First-principles data

[r²SCAN+rVV10//rev-vdW-DF2] the reaction Ru(EtCp)2* + O* → Ru(cyclo[C(CH2CH2)CHCHCHCH])(EtCp)* + OH* on Ru(10-11) (remark: the same calculation in rev-vdW-DF2 missed its lab check): activation energy relative to the separately adsorbed reactants = 1.57 eV
[r²SCAN-D4//ωB97X-D3(BJ)] gas-phase dissociative electron attachment e⁻ + NEt3 → CH3CH2N(CH2CH2)CH2CH3 + H⁻, parent molecule: triethylamine (remark: not checked against measurements): thermodynamic threshold (T = 0 K) = 3.36 eV
[HSE06] interstitial H near the interfaces of Hf0.5Zr0.5O2 on an interfacial SiO2 layer on Si(001), 1.4 Å into the amorphous Hf0.5Zr0.5O2 from interface 3, the second interface of SiO2 with Hf0.5Zr0.5O2, bonded to 1 O at charge +1, bonded to 2 Hf + 1 Zr at charge -1 (remark: one site in one model; its depth differs with its charge): total spin magnetization in charge state -1 = 0.00 Bohr magnetons, nearest-neighbour distance of the H atom (H–Hf), q = -1 = 2.003 angstrom, IAO charge of the H atom, charge state -1 = -0.33 e
[DD-r²SCAN] zincblende GaAs (F-43m, cubic), magnesium replacing gallium (Mg_Ga), ground-state structure at each charge state q: diagonal component of the isotropic elastic dipole tensor, P11 = P22 = P33 (charge state -1, EF at VBM, positive for lattice expansion) = 3.3 eV
[HSE06] monoclinic InGaZnO4 (P2/m, monoclinic), vanadium replacing gallium, cation-ordered structure, total magnetic moment 1 μB for q = +1 and 2 μB for q = 0: ΔQ in the one-dimensional configuration coordinate diagram (+1/0) = 3.06 amu^½ Å, largest single-atom relaxation between charge states +1 and 0 = 0.30 angstrom
[r²SCAN + dilute-defect thermodynamics] orthorhombic HfSi2 (Cmcm, orthorhombic), 0.2 at% Si above stoichiometry (remark: this method missed its lab check on diffusion in compounds; a lower path may exist): effective diffusion activation energy along [100] at 300 °C, Hf vacancy mechanism, sum of formation and migration energies = 5.73 eV, Q_eff ∥ a (300 °C, Si antisite-vacancy pair, formation + migration) = 4.09 eV, Q_eff for a-axis diffusion via divacancies at 300 °C, E_f + Em = 3.72 eV, Ea,eff(Hf_i, ∥a, 300 °C), formation plus migration = 8.26 eV
[RPBE-D3//r²SCAN+rVV10] SiH4 adsorbed at the hydroxylated (111) facet of bixbyite-structured Y2O3 bearing 3.1 bridging OH groups per nm², molecular adsorption, coverage 0.52 nm⁻² (remark: not checked against measurements): binding energy to the surface (negative if bound) = -0.49 eV
[a collision-limit estimate on CCSD(T)//PBE0-D3(BJ)] gas-phase reaction GeCl3(acac) → GeCl2(acac) + Cl, acac: acetylacetonato (remark: not checked against measurements): upper limit of log10 k∞ (k∞ in s⁻¹) at 200 °C = -20.2, upper limit of log10 k∞ (k∞ in s⁻¹) at 300 °C = -13.8, upper limit of log10 k∞ (k∞ in s⁻¹) at 400 °C = -9.2
[r²SCAN+rVV10] α-cristobalite SiO2(101) slab with single (Q3) silanols at a coverage of 4.9 nm⁻², C atom (in C4H12N, which has no bond to the surface; bonded to 2 H, N and C; one of 2 alike) of reacted HNEt2 (turned into C4H12N (with H from the slab, with no bond to the surface)), coverage 0.61 × 10¹⁴ cm⁻² (remark: other products may be lower): d_C-H = 1.09 angstrom, d_C-N = 1.49 angstrom, length of the C–C bond = 1.51 angstrom, vertical offset Δz from the highest non-H atom of the pre-adsorption surface = 1.1 angstrom
[rev-vdW-DF2] decomposition of adsorbed HN(CH3)2 to adsorbed N(CH3)2 and adsorbed H on silicon-terminated tetragonal MoSi2(112) with 14.5 extra silicon atoms preadsorbed per square nanometer, 1.24 nm² of surface per periodic cell (remark: not checked against measurements; the surface itself rearranges; the layer rearranges into a higher form than its reference, and a lower one may exist; the layer is metastable): ΔEr (each adsorbed species calculated separately) = -0.52 eV
[r²SCAN+rVV10] MoSe2 bilayer capped with a WSe2 monolayer and stacked AbA BaB AcA from bottom to top, sites labeled bottom to top, uppercase for anions and lowercase for cations, strained to the same lattice parameter (remark: not checked against measurements): layer-resolved CBM weight (layer 2, numbered bottom to top) = 53 %, layer-resolved CBM weight (layer 3, numbered bottom to top) = 6 %
[HSE06 on r²SCAN geometries] non-crystalline In–Ga–Zn oxide with [In]:[Ga]:[Zn] = 2:3:1, O atom (neighbours Ga at 1.90 Å (which has 5 O), Ga at 1.94 Å (5 O), Ga at 1.98 Å (5 O), Zn at 2.15 Å (5 O); 2.46 Å from the defect) at interstitial H (charge 0; as H on metal; nearest metals Zn at 1.8 Å, Ga at 2.6 Å, Ga at 2.7 Å, Ga at 2.9 Å and Zn at 3.1 Å) (remark: a learned potential made the glass; this form is never the stable one in HSE06): Ns↑ − Ns↓ in the atom's PAW sphere = 0.005 electrons, l = 1 projected spin population in the atom's PAW augmentation sphere = 0.071 electrons
[HSE06] gadolinium- and germanium-doped Pca2_1 ZrO2 with the two dopants on 6.25% and 3.12% of the cation sites respectively and 1.56% of the O sites vacant for charge compensation, cell and ions relaxed to zero stress, single Zr29Gd2GeO63 SQS cell, single-domain state, 1 along the long axis, 3 along P measured from the fluorite phase (remark: not checked against measurements; functionals disagree widely): e33 = -0.76 C/m²
[ωB97X-D3(BJ)] gaseous Sn(O)Me2, name: dimethyloxotin: zero-point energy correction = 2.027 eV
[HSE06] Mg-Ti co-doped wurtzite GaN with 25% Mg and 25% Ti on the cation sites, unstressed single-domain crystal, disorder represented by a single Ga24Mg12Ti12N48 quasirandom cell (remark: not checked against measurements): elastic tensor component C11 = 286 GPa, elastic tensor component C12 = 129 GPa, elastic tensor component C13 = 113 GPa, elastic tensor component C33 = 251 GPa, elastic tensor component C44 = 81 GPa
[ωB97M-V//ωB97X-D3(BJ)] gas-phase dissociative ionization e⁻ + SbMe3 → SbMe2 + CH3⁺ + 2 e⁻ (remark: not checked against measurements): thermodynamic threshold (T = 0 K) = 12.24 eV
[transition-state theory on r²SCAN+rVV10] clean W(110), reaction SiH3(nBu) → SiH2(nBu)* + H* (SiH3(nBu) = butylsilane), 1.13 nm² periodic slab, gas held at 10 Pa (remark: this method missed its lab check on sticking probabilities; an upper limit; no saddle was found): log10 γ (γ = reaction probability per collision) at 250 °C = 0.0
[r²SCAN-D4//ωB97X-D3(BJ)] SiH(C2H4) + H channel of gas-phase SiH2(C2H4) dissociation (remark: not checked against measurements): ΔE_diss(0 K) = 3.72 eV
[r²SCAN+rVV10] a single Au adatom on θ-TaN(0001), with a full layer of NH in the places of the next N, unreacted with the surface (remark: this method missed its lab check; the program warned about an electronic state; the slab's magnetism may be an artefact; an idealized termination): binding energy relative to the free atom (positive = bound) = 1.32 eV
[a collision-limit estimate on r²SCAN-D4//PBE0-D3(BJ)] the gas-phase reaction SiCp(NMe2)3 → SiCp(NMe2)2 + NMe2 (remark: not checked against measurements): upper limit of log10 k∞ (k∞ in s⁻¹) at 200 °C = -18.9, upper limit of log10 k∞ (k∞ in s⁻¹) at 300 °C = -12.0, upper limit of log10 k∞ (k∞ in s⁻¹) at 400 °C = -7.1
[LC-ωPBE-D3(BJ)/SMD//B3LYP-D4] aqueous cleavage of the Ge-Ge bond of Ge(GeH3)(OH)2-GeH3 (a cluster model of germanium) by water (helped by F⁻), with 3 extra water molecules treated explicitly, 1 mol L⁻¹ etchant, direct pathway involving no adduct (remark: this method missed its lab check; in ωB97M-V/SMD it lies below a neighboring minimum, so is no barrier from that side): Gibbs energy ΔG of transition state 2 (transfer of hydrogen) relative to the infinitely separated reactants at 25 °C = 130.2 kJ/mol
[CCSD(T)//ωB97X-D3(BJ)] dissociative electron ionisation of an isolated BCl(AsH3) molecule into BCl⁺, neutral AsH3 and 2 outgoing electrons (remark: not checked against measurements; the neutral has a lower form): thermodynamic threshold (T = 0 K) = 10.00 eV
[PBE0-D3(BJ)//ωB97X-D3(BJ)] gas-phase ion-pair dissociation e⁻ + CFBr2 → CFBr⁺ + Br⁻ + e⁻ (remark: not checked against measurements): thermodynamic threshold (T = 0 K) = 8.56 eV
[HISS] interstitial H near the interface of HfO2 on In-terminated InP(001), 1.5 Å into the InP from interface 2, the lower cation-terminated (001) face of InP against HfO2, bonded to 1 P at charge +1, bonded to 1 P at charge -1 (remark: one site in one model; one charge is only metastable; the same calculation in HSE06 missed its lab check): +1/-1 trap level above the InP valence band edge = 1.92 eV
[r²SCAN+rVV10] Ru(EtCp)2 adsorbed on bare NiAl(110), molecular adsorption, coverage 1.08 nm⁻²: E_def,surf = 0.00 eV, deformation energy of the adsorbate = 0.03 eV, ΔE_int of the deformed adsorbate and slab = -0.90 eV, nonlocal dispersion contribution to the adsorption energy = -0.68 eV
[r²SCAN on HSE06 geometries] c-Si, indium substitutional (In_Si), charge 0, spin 1/2, about Cs symmetry, nucleus: Si with 3 Si at 2.33 to 2.35 Å and 1 In at 2.53 Å, 4.13 Å from the atom with the most spin, mean of 2 alike (remark: the cell is far too small for this state; the isotropic part lacks core polarization): ²⁹Si isotropic hyperfine coupling constant = -2.49 MHz, ²⁹Si anisotropic HFCC A_aniso (A∥ = A_iso + 2A_aniso) = -3.11 MHz
[HSE06 on r²SCAN geometries] amorphous In-Ga-Zn oxide (In:Ga:Zn = 1:1:4), O atom (bonded to 1 In, 1 Ga and 2 Zn; 2.94 Å from the defect) at an O vacancy holding two H (charge 0; as two H on metals; the missing O was bonded to 1 Ga and 2 Zn; nearest metals Zn at 1.8 Å, Zn at 1.9 Å, Ga at 2.4 Å, Zn at 3.3 Å and Ga at 3.3 Å) (remark: such values missed their lab check; a learned potential made the glass): C_Q (e²qQ/h) of ¹⁷O = -3.78 MHz
[LC-ωPBE-D3(BJ)/SMD//B3LYP-D4] Zn-O bond-breaking step in the etching of In, Ga, Zn or Sn oxide (e.g. IGZO or ITO, modeled by the Zn(OH)(H2O)2-OZn(OH)(H2O)2 cluster) by aqueous HF2⁻, explicit solvation by 3 extra H2O, etchant conc. 1 M, alternate mechanism to the lowest found, via initial addition of the new ligand to the metal (remark: this method missed its lab check; the metal has fewer neighbors than in many solids, so may react far more easily than its film; the metal may hold too few waters; ωB97M-V's barriers on metals are below measured ones; forms with a further bridge, which can be much lower, were left out): maximum Gibbs energy rise from the reactants or any minimum to a later transition state at 25 °C = 50.1 kJ/mol
[ωB97M-V/SMD//B3LYP-D4 with no outer waters] aqueous conversion of [RuO2F(OH)(H2O)] (trigonal bipyramidal, triplet) to [RuOF(OH)3] (trigonal bipyramidal, singlet), reaction balanced with liquid water (remark: not checked against measurements): ΔG° at 25 °C = -6.4 kJ/mol
[r²SCAN ΔSCF on r²SCAN+rVV10 geometries] bare Cu(111), C atom (bonded to N, and to 3 Cu of the surface) of intact adsorbed CN, coverage 1.14 per nm² (remark: not checked against measurements): EB(C 1s) + Φ(adsorbate-free surface) − EB(C 1s of C bonded to 4 H in gas-phase CH4) = -2.00 eV, C 1s binding-energy shift excluding final-state relaxation, with the pre-adsorption surface work function added (reference: C bonded to 4 H in gas-phase CH4) = 1.65 eV, core-hole screening part of ΔEB(C 1s) relative to C coordinated by 4 H in CH4(g), with the adsorbate-free work function Φ added = -3.65 eV
[ωB97M-V//r²SCAN+rVV10] hydroxylated m-ZrO2(-111), OH_br density = 4.5 nm⁻² (br = bridging), reaction O-H* + O-Zr(NMe2)3* → (O)2Zr(NMe2)2* + HNMe2 (later ligand exchange; following O-H* + Zr(NMe2)4 → O-Zr(NMe2)3* + HNMe2; the grafted Zr is bonded to two O of the surface), cell cross-section 1.33 nm² parallel to the surface (remark: r2SCAN+rVV10 missed its lab check on barriers; other bonds change too): ΔE‡_overall, largest rise from any state to a subsequent one, desorption step included = 1.71 eV
[rev-vdW-DF2] CH2CCH2 adsorbed on Al/Rh-terminated RhAl(110) (remark: this method missed its lab check on binding energies): harmonic free energy of adsorption at 10 Pa and 200 °C = -0.29 eV, harmonic free energy of adsorption at 10 Pa and 300 °C = -0.03 eV, harmonic free energy of adsorption at 10 Pa and 400 °C = 0.24 eV